Simulation summary

According to transition-state theory on r²SCAN on r²SCAN+rVV10 geometries, one Kr atom in standard-density a-SiO2 network prepared by the bond-switch technique (remark: the same calculation in r2SCAN+rVV10 missed its lab check on average over such films; the glass is a bond-switching model; uncertain by an order of magnitude or more; this model of silica is too open, and so too permeable) has a log10 of the permeability coefficient in mol/(m·s·Pa) at infinite dilution and 25 °C, median over 5 simulation cells of -45.1, a log10 of the permeability coefficient in mol/(m·s·Pa) at infinite dilution and 200 °C, median over 5 simulation cells of -33.8, a log10 of the permeability coefficient in mol/(m·s·Pa) at infinite dilution and 400 °C, median over 5 simulation cells of -28.1 and a log10 of the permeability coefficient in mol/(m·s·Pa) at infinite dilution and 900 °C, median over 5 simulation cells of -22.2.